Calculated properties

[WC] Al5BN6 (R3): calculated smallest valence-to-conduction band gap at the same k-point = 4.554 eV
[GW (G₀W₀@PBE)] NaSi2N3 (Cmc21): calculated smallest valence-to-conduction band gap at the same k-point = 6.136 eV
[r2SCAN+rVV10] ordered LiCl0.8Br0.2 (I4/mmm), at 4 GPa: calculated smallest valence-to-conduction band gap at the same k-point = 6.936 eV
[GFN1-xTB (tight binding)] ordered MoS1.25Se0.75 (Pm), Pm order with 55% unlike pairs (remark: doubtful: it relaxed to a cell whose proportions differ from the given one's by over 8%): calculated smallest valence-to-conduction band gap at the same k-point = 1.102 eV
[PBE0@PBE] γ-InSe (R3m), +2% uniaxial strain along [0001]: calculated smallest valence-to-conduction band gap at the same k-point = 1.339 eV [experiment: unstrained InSe (rhombohedral, R3m): smallest direct gap 1.35 eV]
[HSE06@PBE] Ge3Si3N8 (Imm2), -1% biaxial strain in the (001) plane: calculated smallest valence-to-conduction band gap at the same k-point = 3.312 eV
[HSE06@PBE] zinc monoselenide, on the lattice of ZnS: calculated smallest valence-to-conduction band gap at the same k-point = 2.894 eV [experiment: unstrained ZnSe (cubic, F-43m): band gap 2.6 eV]
[GW (G₀W₀@LDA)] aluminium arsenide, -3% biaxial strain in the (001) plane: calculated smallest valence-to-conduction band gap at the same k-point = 2.725 eV [experiment: unstrained AlAs (zincblende, F-43m): smallest direct gap 2.95 eV (300 K)]
[DFT-PBE] ferroelectric lithium metaniobate, +1.2% biaxial strain in the (11-20) plane: calculated smallest valence-to-conduction band gap at the same k-point = 3.505 eV [experiment: unstrained LiNbO3 (R3c): smallest direct gap 4.0 eV (single crystal, 298 K, direct transition)]
[r2SCAN+D4] Ga2BP3 (Imm2): calculated smallest valence-to-conduction band gap at the same k-point = 1.420 eV
[DFT-PBE] cubic double perovskite TaPb2ScO6: calculated smallest valence-to-conduction band gap at the same k-point = 2.631 eV
[DFT-PBEsol] Zn5S3Se2 (R3m): calculated smallest valence-to-conduction band gap at the same k-point = 1.472 eV